Computed values

PBEsol gives a (100) slab of tetragonal Ag2CoSn [#129] (d_slab = 8.2 Å) a vacuum work function of 4.5 eV.

PBEsol gives orthorhombic Al6As4BiSb [#21] a bulk elastic modulus of 63 GPa.

PBE predicts that a (110) slab of orthorhombic Sr2Ge [#62] (d_slab = 4.4 Å) has a vacuum work function of 2.4 eV.

PBEsol predicts that a (11-20) slab of rhombohedral In2Ga2As3Sb [#160] (d_slab = 8.5 Å) has an ionization energy of 4.9 eV.

EAM (force field) gives a (311) slab of cubic Cu [#225] (d_slab = 12.8 Å) a surface formation energy of 1.5 J/m². As measured, Cu (fcc, Fm-3m) has a mean surface energy of 1.7 J/m².

PBEsol predicts that a (10-10)-oriented film of ZnS (roughly 10 Å in thickness, outermost S sites occupied by Te) has an ionization energy of 4.4 eV.

PBE gives a (110) slab of tetragonal SiO2 [#82] (d_slab = 6.3 Å) a mean nearest-neighbour distance of 1.589 Å, a film thickness t from the outermost nuclear positions of 5.827 Å and a separation of the closest pair of atoms of 1.527 Å.

PET-MAD-S 1.6+D3(BJ) (machine-learned potential) gives monoclinic Bi3SbTe6 [#6] a volume of 35 A^3/atom.

PET-OMat-S (machine-learned potential) predicts that trigonal B2NAs [#156] has a volume of 10 A^3/atom.

PBEsol predicts that monoclinic Si4Ge3C [#6] has a volume of 18 A^3/atom.

PBE predicts that a (11-20) slab of hexagonal HfZr [#187] (d_slab = 8.0 Å) has a vacuum work function of 3.2 eV.

PBE+D3(BJ) predicts that a (010) slab of monoclinic Sb4SeTe5 [#8] (d_slab = 8.5 Å) has an EA of 3.9 eV.

revPBE predicts that a (110) slab of 3C-GaP (d_slab = 3.8 Å) has a calculated band gap of 2.0 eV. In the lab, bulk GaP (zinc blende, F-43m) shows a band gap of 2.26 eV (indirect).

SevenNet-0 (machine-learned potential) predicts that rhombohedral InGaN2 [#166] has an E_form of 0.1 eV per atom.

PBE predicts that the (11-20) surface of In2NP [P3m1] (7.8 Å film) has an EA of 4.6 eV.

r²SCAN gives a (010) slab of monoclinic Mg2Hg2ZnTe5 [#8] (d_slab = 4.5 Å) an ionization energy of 5.6 eV.

PBE gives CuPt-ordered Ga2AsSb [R3m] an E_form of -0.2 eV per atom.

HSE06 predicts that a (11-20) slab of trigonal InAlPAs [#156] (d_slab = 4.1 Å) has a calculated band gap of 2.8 eV.

PET-MAD-S 1.6 (machine-learned potential) predicts that a Cu_{Cd} center in trigonal Mg2CdPAs [#156] (1 of 6 replaced) has a substitution energy of 0.3 eV.

PBE predicts that a (001) slab of monoclinic GeO2 [#12] (d_slab = 6.4 Å) has a mean nearest-neighbour distance of 1.826 Å, a film thickness t from the outermost nuclear positions of 5.005 Å and a separation of the closest pair of atoms of 1.748 Å.

SCAN gives a neutral Al vacancy in wurtzite AlN [P63mc] (36-atom cell) a net spin magnetisation per cell of 3 Bohr magnetons and a maximum local spin moment of 0.467 Bohr magnetons.

PBEsol gives a (110) slab of cubic Ti2MoAl [#225] (d_slab = 6.7 Å) a mean nearest-neighbour distance of 2.659 Å, a film thickness t from the outermost nuclear positions of 4.452 Å and a separation of the closest pair of atoms of 2.583 Å.

BLYP gives Sb substituting for Se (site 2 of 2) in Cd2Zn2Se3Te [Pmm2] (1 in 12) (remark: doubtful: it includes the strain energy of another functional's geometry) a substitution energy of 2.3 eV.

PBEsol gives a neutral V_{Al} center (6-fold site) in θ-Al2O3 (30 atoms per supercell) a mean radial displacement of the defect's first coordination shell (positive outward) of 0.208 Å and a maximum atomic displacement in the host lattice of 0.373 Å.